Calculated properties

crystal & space group & system & method & 589 nm reflectivity [%] & 589 nm refractive index & extinction coefficient at 589 nm & 193 nm refractive index & extinction coefficient at 193 nm \\
\hline
Ni2CuSn & Amm2 & on the lattice of Ni2AgSn & SOGGA & 48.67 & 2.707 & 2.712 & 1.266 & 2.253 \\
LaCuO3 & R-3c & +1% uniaxial strain along [11-20] & r2SCAN & 43.83 & 1.235 & 1.949 & 1.975 & 1.026 \\
AgCu2GaS4 & Pmn2_1 & uniaxial [001] strain of -1% & r2SCAN & 3.846 & 1.275 & 0.358 & 2.239 & 1.357 \\
H4Pb2CuO4Br2 & P4mm & - & PBEsol & 16.88 & 2.394 & 0.042 & 1.814 & 1.623 \\